- α-cristobalite SiO₂(101) terminated by 4.9 non-geminal single silanol groups per nm², reaction O-VOCl2* + H → O-VOCl* + HCl (ligand's removal by a hydrogen atom; following O-H* + VOCl3 → O-VOCl2* + HCl; the grafted V is bonded to one O of the surface), 1.63 nm² surface cell: transition-state theory on HSE06-D3(BJ)//r2SCAN+rVV10 (remark: not checked against measurements) common logarithm of the barrier-crossing frequency per free site, in s⁻¹, from the gas at 1 Torr and 100 °C 5.0, common logarithm of the barrier-crossing frequency per free site, in s⁻¹, from the gas at 1 Torr and 200 °C 5.3, common logarithm of the barrier-crossing frequency per free site, in s⁻¹, from the gas at 1 Torr and 300 °C 5.5, common logarithm of the barrier-crossing frequency per free site, in s⁻¹, from the gas at 1 Torr and 400 °C 5.6